Task: estimate the HSE12 result for Ga8NP7 (space group No. 115) (on the lattice of Al8NP7).
Answer: theoretical band gap 1.71 eV

Q: What does HSE06 hybrid DFT give for Li3Cs2I5 (space group No. 12) (at 2 GPa)?
A: The theoretical band gap is 5.03 eV.

Q: What does DFT (PBEsol) give for wurtzite gallium arsenide (-0.5% biaxial strain in the (11-20) plane)?
A: The theoretical band gap is 0.48 eV.
In the lab, unstrained GaAs (phase not stated) shows a band gap of 1.42 eV (crystalline material).

Q: What does HSE06 hybrid DFT give for CsRbAgSb (space group Ama2) (+3% biaxial strain in the (001) plane)?
A: The theoretical band gap is 1.59 eV.

Q: What does r2SCAN meta-GGA give for Cs3FrBr4Cl4 (space group No. 38)?
A: The theoretical band gap is 2.73 eV.

Q: What does r2SCAN meta-GGA give for Ga2CaS2Te2 (space group No. 5)?
A: The theoretical band gap is 2.58 eV.

Task: estimate the HSE06+D3(BJ) result for ZrHf2S2Se4 (space group No. 12).
Answer: theoretical band gap 1.25 eV

Q: What does HSE06 hybrid DFT give for Nb2MoTaTi2C6 (space group No. 5) (-1% biaxial strain in the (001) plane)?
A: The theoretical band gap is 0.00 eV.

Q: What does HSE06 hybrid DFT give for Be2Pb3S5 (space group No. 166)?
A: The theoretical band gap is 0.00 eV.

Task: estimate the HSE06 hybrid DFT result for AgI3 (space group R-3m).
Answer: theoretical band gap 1.11 eV

Task: estimate the HISS result for MoAs (molybdenum monoarsenide) (space group No. 194).
Answer: theoretical band gap 0.00 eV

Q: What does HSE06 hybrid DFT give for fcc calcium (-1.5% uniaxial strain along [111])?
A: The theoretical band gap is 0.00 eV.
Experiment gives unstrained Ca (fcc, Fm-3m) a band gap of 0 eV (a metal, no gap).

Q: What does HSE06 hybrid DFT give for Ba5SSe4 (space group No. 71)?
A: The theoretical band gap is 2.86 eV.

Q: What does HSE06 hybrid DFT give for Zn2Mg2SSe3 (space group No. 25)?
A: The theoretical band gap is 3.01 eV.

Task: estimate the r2SCAN meta-GGA result for ZnRhHf4 (space group No. 123).
Answer: theoretical band gap 0.00 eV

Task: estimate the DD-RSH-CAM result for Zn2KBS3Cl2 (space group No. 155).
Answer: theoretical band gap 5.53 eV

Q: What does HSE06 hybrid DFT give for AgLa5 (space group No. 123) (+3% biaxial strain in the (110) plane, other dimensions held)?
A: The theoretical band gap is 0.00 eV.

Q: What does HISS give for HfZrPd2 (space group Pmmm) (on the lattice of HfZrAu2)?
A: The theoretical band gap is 0.00 eV.

Q: What does MN15-L give for NaKS (space group No. 194)?
A: The theoretical band gap is 2.72 eV.

Q: What does B3PW91 give for YHBr2 (space group No. 194) (+2.4% biaxial strain in the (0001) plane)?
A: The theoretical band gap is 4.84 eV.

Q: What does M06-SX give for Sn5S2Se2Te (space group No. 160)?
A: The theoretical band gap is 0.42 eV.

Q: What does HISS give for GaAlNi4Hf4Sb2 (space group No. 82)?
A: The theoretical band gap is 0.58 eV.

Q: What does HSE06 hybrid DFT give for Ba4K4AsP3 (space group No. 215)?
A: The theoretical band gap is 1.70 eV.

Task: estimate the HSE06 hybrid DFT result for Ga7PAs6 (space group No. 119).
Answer: theoretical band gap 1.45 eV